Calculated properties

[r²SCAN+rVV10] Tl2CuRhCl6 (R3): density = 5.51 g/cm³, cohesive energy = 3.25 eV/atom